NiC2N2S2 (space group C2/m), neutral N-on-S antisite, 42-atom cell, from the pure elements; r2SCAN (remark: doubtful: it includes the strain energy of another functional's geometry); defect formation energy: 1.79 eV
MgZr3Rh4 (space group R-3m), neutral Mg-on-Rh antisite (14-fold site), 32-atom cell, from the pure elements; rMS-RPBEl (remark: doubtful: it includes the strain energy of another functional's geometry); defect formation energy: 1.79 eV